Compound & Space group & Theory & Remark & E_vac − E_VBM at the G0W0 level [eV] & Electron affinity χ at the G_0W_0 level [eV] \\
\hline
Ba2TiSi2O8(110) surface & P4bm, No. 100 & G₀W₀@r²SCAN, with the vacuum from r²SCAN & a learned potential puts a cut that couldn't be used 0.13 J/m² lower & 8.15 & 1.09 \\
CaSiO3(10-2) surface & P2_1/c, No. 14 & G₀W₀@r²SCAN, with the vacuum from r²SCAN & - & 8.30 & 0.21 \\